Simulation summary

* beta-Si3N4, H_i–H_i, charge -1, spin 1/2, about Cs symmetry, nucleus: Si with 4 N at 1.70 to 1.74 Å, 3.13 Å from the atom with the most spin: HSE06 (remark: this charge is never the stable one; the isotropic part lacks core polarization) isotropic ²⁹Si hyperfine coupling a -114 MHz, axial ²⁹Si hyperfine coupling b (A∥ = a + 2b) -6.43 MHz
* ion-pair production in the gas phase (e + PO2H → P(O)H⁺ + O⁻ + e): PBE0-D3(BJ)//ωB97X-D3(BJ) (remark: not checked against measurements) thermochemical threshold energy at 0 K 14.62 eV
* 2H-WS2 (space group P63/mmc) with V replacing 4.17% of the W atoms (7.7×10²⁰ cm⁻³), layered crystal in bulk form, neutral dopant superlattice, r2SCAN+rVV10 cell parameters of the undoped host, SOC excluded: LAK on r²SCAN+rVV10 geometries (remark: the same calculation in HSE06 missed its lab check) theoretical change in the band gap (undoped host with as many holes in jellium) 0.003 eV, optical effective mass (undoped host with as many holes in jellium) 0.777 m_e, unscreened plasma energy (undoped host with as many holes in jellium) 1.17 eV
* 2H-WS2 in P63/mmc, Ru on W's site: DD-RSH-CAM (remark: less sure for a partly filled d or f shell; a lower state may be missing) transition level above valence band (0/-1) 1.29 eV, transition level below conduction band (0/-1) 0.33 eV
* the reaction Al(CH3CH(CH2)CH3)* + H* → Al* + CH3CH(CH3)CH3* on Al-terminated Al3Ti(110): r²SCAN+rVV10//rev-vdW-DF2 (remark: this method puts whole depositions too far uphill) reaction energy (each species adsorbed separately) 0.02 eV
* GaN (P63mc) with Se on 6.25% of the N sites (2.7×10²¹ cm⁻³), periodic array of neutral dopants, at the undoped r2SCAN lattice, no spin-orbit coupling: LAK on r²SCAN geometries (remark: not checked against measurements; its carriers are neither clearly free nor bound) shift of the valence band edge on doping (aligned at the host's cores) 0.234 eV, spectral weight kept by the valence band edge 60 %, share of the valence band edge on Se 24 %
* gas-phase conversion of NbCl5 to Nb(OOH)Cl4 via protonolysis by H2O2 with release of HCl: transition-state theory with Eckart tunneling on r²SCAN-D4//ωB97X-D3(BJ) (remark: the same calculation in ωB97M-V missed its lab check on rates) log10 of the rate constant in cm³ molecule⁻¹ s⁻¹ (100 °C, high-pressure limit) -14.4, log10 of the rate constant in cm³ molecule⁻¹ s⁻¹ (200 °C, high-pressure limit) -14.3, log10 of the rate constant in cm³ molecule⁻¹ s⁻¹ (300 °C, high-pressure limit) -14.2, log10 of the rate constant in cm³ molecule⁻¹ s⁻¹ (400 °C, high-pressure limit) -14.0
* La-doped monoclinic HfO2 (P21/c) with La on 6.25% of cation sites and charge-compensating vacancies on 1.56% of O sites, in-plane cell vectors of the polar phase's (001) plane scaled by +2% biaxial strain, own orientation of lowest energy, one special quasi-random Hf30La2O63 cell: r2SCAN (remark: not checked against measurements) mean static permittivity (at fixed strain) 18.9, static permittivity normal to the film (at fixed strain, with its long axis in the film's plane and its twofold axis in the film's plane) 21.6, mean optical permittivity 4.51, lowest principal static permittivity (at fixed strain) 16.0, middle principal static permittivity (at fixed strain) 19.0, highest principal static permittivity (at fixed strain) 21.7
* non-polar orthorhombic (Pbcn) Hf0.5Zr0.5O2 with Ga on 3.12% of the cation sites and F on 1.56% of the anion sites, stress-free, one quasi-random Zr16Hf15GaO63F cell: r2SCAN (remark: not checked against measurements) energy relative to the polar Pca21 phase 38.8 meV per formula unit
* atomic O on Cp-precovered Rh(211) (1.7 Cp/nm²), 1.78 nm² surface supercell: rev-vdW-DF2 (remark: this method missed its lab check on clean surfaces; the search may have missed a lower arrangement of the layer) formation energy (against H2O(g) and H2(g)) 0.02 eV
* amorphous HfSiO4 network, one triplet O2 molecule, at the diffusion bottleneck of one model cell, within a ring of 2 hafnium, 6 silicon and 8 oxygen atoms, centred 1.45 Å from the nearest atom of the undistorted glass, with a closest contact of 2.42 Å between O and O: r²SCAN+rVV10 (remark: not checked against measurements; a learned potential made the glass; bonds of the glass change; the search can miss sites where the gas takes an electron or reacts) barrier to permeation (highest point of the easiest path through the glass, relative to the free gas) 0.74 eV, barrier to diffusion (highest point of the easiest path through the glass, relative to the lowest site) 1.08 eV, zero-point correction to the barrier to permeation 0.05 eV
* H2 adsorbed on Mo(110) already carrying 12.5 CO adsorbates per square nanometre, 1.12 nm² surface supercell: r²SCAN+rVV10//rev-vdW-DF2 (remark: the same calculation in rev-vdW-DF2 missed its lab check on clean surfaces; it may split as it lands; it binds differently on the clean surface) change in adsorption energy from the clean surface (positive if weaker) 0.46 eV
* superlattice of alternating rutile TiO2 and SnO2 layers in the (001) orientation, 2 then 1 cation planes per repeat, cell relaxed to zero stress and then held fixed, P21/c symmetry, axes referred to ideal rutile with a ≤ b, one domain, 0 K: PBEsol (remark: the same calculation in r2SCAN+rVV10 missed its lab check; the rutile cell can't hold a distortion that may lower it; undoped rutile TiO2 comes out much too soft) mean static permittivity 52.3, static permittivity normal to the layers 47.4, static permittivity along a 49.8, static permittivity along b 59.7, static permittivity along c 47.4
* CCHCHCCHC adsorbed on Si-terminated C49-TiSi2(021) (axes a < c < b): rev-vdW-DF2 net Bader charge on the adsorbate -3.70 e, work function change on adsorption (one adsorbate per 1.36 nm²) -0.35 eV, highest harmonic wavenumber of the adsorbate 3060 cm-1
* gaseous Ti(OEt), name: ethoxotitanium: ωB97M-V//ωB97X-D3(BJ) (remark: a ground state's spin is unsure) change in the cation's energy on relaxing from the neutral's geometry -0.20 eV, change in the anion's energy on relaxing from the neutral's geometry -0.06 eV
* tetragonal-phase ZrO2 (P42/nmc) with substitutional nitrogen on 3.12% of the anion sublattice and 1.56% of oxygen sites left empty as compensating vacancies, lattice-matched to the (111) plane of the polar phase at -2% biaxial strain, in its own lowest-energy orientation, Zr32O61N2 supercell: PBEsol (remark: not checked against measurements; the tetragonal cell is distorted, and is tetragonal only on average) mean optical permittivity 5.68
* Si in Fd-3m, As dopant at an Si lattice site, 1/2⟨110⟩{001} Lomer edge dislocation,, Burgers vector 1/2⟨110⟩, line along ⟨110⟩, glide plane (001), core structure: 5/7 ring, one defect per 15.4 Å of line: r2SCAN (remark: the crystal between the cell's cores is strongly sheared) distance from As to its nearest atom (in the bulk, charge +1) 2.42 Å, Löwdin charge of As (in the bulk, charge +1) 0.04 e
* previously adsorbate-free (110) face of rutile-structure TiO2 in which 2 fluorine atoms take the place of each of 7.8 oxygen atoms per nm², reaction O(surface) + 2 HF(g) → 2 F(surface) + H2O(g), surface unit cell of 1.15 nm²: HSE06//r²SCAN+rVV10 (remark: not checked against measurements; a rebuilt layer, which a real surface needn't reach; sensitive to the slab's thickness) mean reaction energy (from zero up to this coverage) -1.19 eV, mean reaction energy (from 5.2 per nm² up to this coverage) -1.02 eV
* clean Ru(0001), C atom (in C2H6FSi; bonded to 3 H and Si; one of 2 alike) of reacted SiMe3F (split into C2H6FSi (on Ru) and CH3 (on Ru)), surface concentration Γ = 0.99 nm⁻²: RPBE ΔSCF on r²SCAN+rVV10 geometries (remark: not checked against measurements; other products may be lower) core-level C 1s binding-energy shift (relative to C bonded to 3 H and Si in gaseous SiMe3F, after adding the adsorbate-free surface's work function) -1.46 eV
* aqueous-phase Hf–O bond breaking by the HF2⁻ anion in hafnium silicate modeled by the HfF3-OSi(OH)3 cluster, 3 additional explicit water molecules, 1 M etchant, pathway in which the metal first binds the incoming group: ωB97M-V/C-PCM//B3LYP-D4 (remark: this method missed its lab check; the change with temperature is unreliable; the metal has fewer neighbors than in many solids, so may react far more easily than its film; the metal may hold too few waters; ωB97M-V's barriers on metals are below measured ones; forms with a further bridge, which can be much lower, were left out) log10 of the Eyring rate per bond in s⁻¹ (80 °C, 1 mol/L of etchant) 5.9
* amorphous Al2O3 with 7.2 OH per 100 Å² of surface, reaction SiMe3(OMe) → SiMe3* + OMe* (SiMe3(OMe) = methoxytrimethylsilane), supercell area 1.11 nm², p_gas = 10 Pa: transition-state theory on optB88-vdW//r²SCAN+rVV10 (remark: r2SCAN+rVV10 missed its lab check on sticking probabilities; one patch of a glass that a learned potential made; the slab has a lower form; with estimated vibrations) log10 of the rate constant of the reaction from the adsorbed state in s⁻¹ (250 °C) 1.8
* amorphous In-Zn oxide (In:Zn = 5:1), O atom (bonded to 4 In; 2.52 Å from the defect) at an O vacancy holding two H (charge 0; as two H on metals; the missing O was bonded to 3 In; nearest metals In at 2.0 Å, In at 2.1 Å, In at 2.3 Å, In at 2.8 Å and In at 3.3 Å): r2SCAN (remark: such values missed their lab check; a learned potential made the glass) quadrupole coupling C_Q of ¹⁷O 1.89 MHz, field-gradient asymmetry η 0.37
* reactant complex of the gas-phase abstraction Ir(EtCp)(chd) + H → Ir(cyclo[CH2CHCHCHCHCH])(EtCp) + H2, doublet; chd: 1,3-cyclohexadiene: ωB97X-D3(BJ) C-H distance (bond that the reaction breaks) 1.10 Å, C-H Mayer bond order (bond that the reaction breaks) 0.92, H-H distance (bond that the reaction forms) 2.16 Å, H-H Mayer bond order (bond that the reaction forms) 0.00
* m-HfO2(-111)-supported Pt_3 cluster (bare support), most stable configuration found, no reaction with the surface: rev-vdW-DF2 (remark: the same calculation in r2SCAN+rVV10 missed its lab check) energy per atom relative to the bulk metal 1.79 eV